Compound  System  Method  Remark  Trap level Et(+3/+1) above EV of monoclinic HfO2 [eV]  Trap level Et(+1/0) above EV of monoclinic HfO2 [eV]
V_O–NH complex near the m-HfO2(001)/a-SiO2 interface  2.0 Å into the amorphous SiO2 from interface 1  HISS  one site in one model; the same calculation in HSE06 missed its lab check  2.30  2.65